{"compound": "non-crystalline InGaZnO4 formed by cooling at 270 kelvin per picosecond", "system": "metal with the most spin at an O vacancy holding one H (charge 0; with one electron trapped on metals)", "method": "LAK on r²SCAN geometries", "remark": "not checked against measurements; a learned potential made the glass; the isotropic part lacks core polarization; such forms are almost never the stable ones; most sites may ionize in a larger cell", "isotropic ⁶⁹Ga hyperfine coupling (mean over 5 sites where that is Ga) [MHz]": 2021, "isotropic ⁶⁹Ga hyperfine coupling (lowest of 5 sites where that is Ga) [MHz]": 1145, "isotropic ⁶⁹Ga hyperfine coupling (highest of 5 sites where that is Ga) [MHz]": 4352, "scatter (1σ) of the isotropic ⁶⁹Ga hyperfine coupling (over 5 sites where that is Ga) [MHz]": 1321}